{"formula": "distorted, bare (100) slab of cubic TaN", "case": "I atom (bonded to Hf, and to Ta of the surface; one of 4 alike) of intact adsorbed HfI4, adsorbed at a surface density of 0.65 × 10¹⁴ per cm²", "xc": "r2SCAN on r2SCAN+rVV10 geometries", "remark": "the thin slab distorts; the surface is metastable, as it has a lower form", "Bader charge on I in the ground state [e]": -0.57, "q_Bader(I) with the core hole (hole charge included) [e]": -0.05, "gain in QTAIM electron population of the adsorbate due to the core hole (exaggerates the charge transfer)": 0.67}